crystal; space group; functional; remark; result
tetragonal PtCu₄; I4/m; r2SCAN; -; density of states within about 0.4 eV of the Fermi level 0.342 states/eV per atom
monoclinic Ba₂NiGe; Cm; r2SCAN; -; density of states within about 0.4 eV of the Fermi level 0.832 states/eV per atom
tetragonal NaAg₅Po₂F₂; I4/mmm; HSE06; -; density of states within about 0.4 eV of the Fermi level 0.078 states/eV per atom
tetragonal Nb₂VMn₃; P4/mmm; PBEsol; -; density of states within about 0.4 eV of the Fermi level 0.552 states/eV per atom
Ca6AgAuGa4; I4/mmm; r2SCAN; -; density of states within about 0.4 eV of the Fermi level 0.478 states/eV per atom
orthorhombic HfWSi; Pnma; r2SCAN+SOC; -; density of states within about 0.4 eV of the Fermi level 0.353 states/eV per atom
monoclinic TaPt₂S₃TeSe₂; Cm; mBEEF; -; density of states within about 0.4 eV of the Fermi level 0.346 states/eV per atom
tetragonal Hf₃ZrZn₂In₂; I4mm; r2SCAN; -; "density of states within about 0.4 eV of the Fermi level 0.743 states/eV per atom; highest zone-centre vibration of the computed cell 205.1 cm⁻¹; energy of mixing from Zr2ZnIn and Hf2ZnIn in the P4/mmm structure -1.728 meV/atom"
tetragonal Hf₄GaSi; I422; HSE06; -; density of states within about 0.4 eV of the Fermi level 0.532 states/eV per atom
tetragonal WTiSi₄; P4/nmm; r2SCAN; -; density of states within about 0.4 eV of the Fermi level 0.342 states/eV per atom
orthorhombic MgZn₃Y₂Si₄; Fmmm; r2SCAN; -; "density of states within about 0.4 eV of the Fermi level 0.281 states/eV per atom; highest zone-centre vibration of the computed cell 469.5 cm⁻¹"
Ba10CaLa; I4/mmm; rMS-RPBEl; -; density of states within about 0.4 eV of the Fermi level 1.609 states/eV per atom
monoclinic LaHgHfAs₃; P2₁/m; HISS; -; density of states within about 0.4 eV of the Fermi level 0.165 states/eV per atom
orthorhombic In₄NAs₃; Pmm2; PBEsol; -; density of states within about 0.4 eV of the Fermi level 0.075 states/eV per atom
cubic MnIn; Pm3̄m; OFR2; not the ground state; "density of states within about 0.4 eV of the Fermi level 0.880 states/eV per atom; largest spin moment on one atom 3.599 μB"
tetragonal Ti₂VBi; P4/mmm; r2SCAN; -; density of states within about 0.4 eV of the Fermi level 0.880 states/eV per atom